DFT results

r²SCAN run on InGaZnO4 (R3m) containing 1.4×10²¹ cm⁻³ of Ta_In defects (11.1% of In sites), layered Ga/Zn ordering, periodically repeated neutral impurities, r2SCAN lattice of the pure host crystal, spin-orbit coupling not included (remark: not checked against measurements; a negative gap means that bands overlap; its carriers are neither clearly free nor bound) finished: computed minimum filled-to-empty band gap E_gap of the doped material across the Brillouin-zone sampling points = -0.267 eV
detailed balance with unit sticking on optB88-vdW//rev-vdW-DF2 run on AlH2Br adsorbed on the (110) facet of Al3Ta with Al as the terminating layer (remark: the same calculation in rev-vdW-DF2 missed its lab check on binding energies) finished: log10 k_des (s⁻¹) at 200 °C = -4.4, log10 k_des (s⁻¹) at 300 °C = -0.7, log10 k_des (s⁻¹) at 400 °C = 1.9
HSE06 (partly with r2SCAN force constants) + T-matrix and Boltzmann transport run on corundum-type Ga2O3, vacant O lattice site, BTE-RTA, T = 300 K, q = +2, n_def = 1e20 cm⁻³, carrier-phonon scattering not included (remark: the same calculation in r2SCAN missed its lab check on dopants that give free carriers; the defect's scattering is probably a little low; the change in the bonds probably reaches beyond the atoms calculated; a lower structure may have been missed; this charge state may not be the stable one) finished: ν at 50% cumulative κ_L = 2.5 THz, MFP below which phonons contribute 50% of the lattice thermal conductivity = 51 nm
PW6B95-D3(BJ)//ωB97X-D3(BJ) run on reactant complex of the gas-phase oxidative addition NbCp(CO)3 + NH3 → NbH(NH2)Cp(CO)3, calculated as a singlet (remark: not checked against measurements) finished: ΔH_298 with respect to the isolated reactants = -114.7 kJ mol⁻¹
a collision-limit estimate on r2SCAN-D4//PBE0-D3(BJ) run on the gas-phase reaction BH3(PMe3) → BH3 + PMe3 (remark: not checked against measurements) finished: common logarithm of an upper bound on the high-pressure-limit rate constant in s⁻¹ at 200 °C = -2.8, common logarithm of an upper bound on the high-pressure-limit rate constant in s⁻¹ at 300 °C = 0.7, common logarithm of an upper bound on the high-pressure-limit rate constant in s⁻¹ at 400 °C = 3.2
r2SCAN with HSE06 band edges run on Al7 B1 N8 [Cm], substitutional Be impurity at the B site (Be(B)), ordered alloy, under the most favorable growth conditions for the defect, Δμ_Be = -1.33 eV and Δμ_B = -1.72 eV relative to the elemental phases (remark: the host itself is unstable; the chemical potentials are unsure; not checked against measurements) finished: formation energy in the -1 charge state with the Fermi level at the valence band maximum = 1.12 eV, defect formation energy with E_F halfway between the VBM and CBM = -1.43 eV
ωB97M-V//ωB97X-D3(BJ) run on gas-phase dissociative attachment (e + Ir(PF3)4 → PF3 + Ir(PF3)3⁻) (remark: not checked against measurements) finished: thermochemical threshold at 0 K = -1.51 eV
HSE06 on r2SCAN geometries run on amorphous InZnO_x (In/Zn = 1/3), O atom (bonded to 3 In and 1 Zn; 2.63 Å from the defect) at an O vacancy holding two H (charge +2; as one H on metal and a hydroxyl; the missing O was bonded to 1 In and 3 Zn; nearest metals Zn at 2.0 Å, Zn at 2.3 Å, Zn at 2.4 Å, In at 2.4 Å and Zn at 3.2 Å) (remark: such values missed their lab check; a learned potential made the glass; the sign means little, as η is near 1) finished: electric quadrupole coupling constant C_Q of the O-17 nucleus = 3.32 MHz